Computed values

Within r²SCAN+rVV10, the etch step *AlF2 + *F → AlF3(g) (the Al is an adatom, and takes F from the terrace) on RuAl(110) with 1.0 F per square nanometre adsorbed on its terrace (surface unit cell of 1.00 nm²) (remark: r2SCAN+rVV10's magnetism here may be an artefact) is found to have an aluminum-fluorine distance in the transition-state geometry, for the bond that forms of 2.15 Å, a r(Ru-F) at the TS, bond broken of 2.37 Å, a r(Al-F) at the TS, bond broken of 1.89 Å and a lower-bound estimate of the imaginary harmonic frequency at the transition state of 152 cm⁻¹.

Within r²SCAN+rVV10, the etch step *AlF3 + HF(g) → *AlF3-F + H (on 1 O) (HF splitting its H-F bond) on fluorinated α-Al2O3(1-102), with 8.2 terminal F and 8.2 bridging F per nm² (1.22 nm² supercell) (remark: the saddle covers only a later part of the step; the surface is metastable, as it has a lower form) is found to have a Al-F distance at the transition state (a bond that the reaction forms) of 1.74 Å, a scissile F–H bond length in the transition structure of 1.08 Å and a TS imag. freq. (lower limit) of 651 cm⁻¹.